Computed values

1. tetragonal CmAsO<sub>4</sub> (I4<sub>1</sub>/a, no. 88): r²SCAN energy above the convex hull 0.0 meV/atom, cohesive energy 5.49 eV per atom, mass per unit volume 8.51 g/cm^3, total magnetization 0.00 μB per formula unit, ΔH<sub>f</sub> (incl. SOC) -2.472 eV per atom
2. Ba3BPS7 (Pnma): HSE06 calculated min. direct gap 3.26 eV, calculated SOC-corrected band gap 3.26 eV